DFT results

- Mg4ZnSe5 (R3m): hybrid DFT (HSE06) theoretical bandgap 3.05 eV
- Y4Ir3Au (P4/mmm), +3% uniaxial strain along [100]: DFT (r2SCAN) theoretical bandgap 0.00 eV
- WMn2InB4 (Pmmm): HISS theoretical bandgap 0.00 eV
- ZrNi4Sb (F-43m), -1.2% biaxial strain in the (001) plane: HSE03 theoretical bandgap 0.00 eV
- V10MnCuSi4 (I-42m): DFT (PBEsol) theoretical bandgap 0.00 eV
- paraelectric LiTaO3, +6.75% shear strain between [0001] and [1-100]: HSE12s theoretical bandgap 4.82 eV [experiment: unstrained LiTaO3 (R3c): band gap = 4.6 eV]
- InAl3P4 (Amm2), -2% biaxial strain in the (100) plane: GW (G0W0 from LDA) theoretical bandgap 2.08 eV
- Hg2Zn2S3Te (R3m): LAK theoretical bandgap 0.00 eV
- CoPSe (P21/c), at 6 GPa: hybrid DFT (HSE06) theoretical bandgap 0.93 eV
- GeS3 (P21/m): hybrid DFT (HSE06) theoretical bandgap 0.45 eV [experiment: GeS3 (amorphous): optical gap = 2.73 eV]
- HfPtGe (Pnma): HSE12s+SOC theoretical bandgap 0.00 eV
- MoNbAs3 (C2/m): DFT (PBEsol) theoretical bandgap 0.00 eV
- Cs2TiCl4IBr (I4mm): hybrid DFT (HSE06) theoretical bandgap 2.43 eV
- AuAlS2 (I-42d): PBE0 theoretical bandgap 2.31 eV
- Ti6AlGa2N3 (C2/m), C2/m order with 33% unlike pairs: HSE12s theoretical bandgap 0.00 eV
- NaAlS2 (R3m), on the lattice of AgAlS2: hybrid DFT (HSE06) theoretical bandgap 3.51 eV
- pyrochlore Sc2Si2O7, +2.25% shear strain between [001] and [110]: HSE03 theoretical bandgap 5.35 eV
- Ru2P2SeS (P-1), P-1 order with 64% unlike pairs: M06-HF theoretical bandgap 5.53 eV
- ZrPtS3Se (Pm): MN12-SX theoretical bandgap 1.54 eV
- In2BiSe (R-3m): HSEsol theoretical bandgap 0.00 eV
- gamma-InSe (R3m): evGW0@r²SCAN theoretical bandgap 1.43 eV [experiment: band gap = 1.32 eV (rhombohedral, indirect)]
- Hf3TaAu8 (Immm): HISS theoretical bandgap 0.00 eV
- Mo3Ru3Co2 (Pmm2): PBEsol+DMFT theoretical bandgap 0.00 eV
- InVO4-V: PBE0 theoretical bandgap 3.77 eV
- NaInHfF6 (P312), +1% biaxial strain in the (10-10) plane: BLYP theoretical bandgap 4.66 eV
- 2H-CuAlO2 (P63/mmc), +2.4% uniaxial strain along [11-20]: r²SCAN+D3(BJ) theoretical bandgap 2.22 eV
- K2NiF4-type Ba2SnO4, +2% uniaxial strain along [110]: DFT (r2SCAN) theoretical bandgap 3.34 eV
- Cs2NiBrCl5 (I4mm), -1.2% biaxial strain in the (001) plane: hybrid DFT (HSE06) theoretical bandgap 1.75 eV
- RuGe2 (P4/mmm): hybrid DFT (HSE06) theoretical bandgap 0.00 eV
- TiCu3 (Pm-3m), on the lattice of TiPd3: DFT (r2SCAN) theoretical bandgap 0.00 eV
- 4H-ZnS (P63mc), -3% uniaxial strain along [1-100], other dimensions held: hybrid DFT (HSE06) theoretical bandgap 3.35 eV [experiment: unstrained ZnS (4H, P63mc): band gap = 3.85 eV]
- LaPdZn (Pnma), +2% uniaxial strain along [001]: hybrid DFT (HSE06) theoretical bandgap 0.00 eV